A full inhibitor layer of iodoethane (bound by EtI → C2H5* + I*) on TiN (100), bare (1.78 nm² cell, 1.7 molecules per nm²) was studied in r²SCAN+rVV10 (remark: its electronic state is in doubt), where its average carbon–titanium distance for the bonds that attach the adsorbate to the surface equals 2.13 angstrom, its average Bader partial charge of the largest surface-bound fragment of a molecule equals -0.46 e and its change in cell dipole moment relative to the uninhibited surface, positive with the positive end outward equals -2.04 e Å.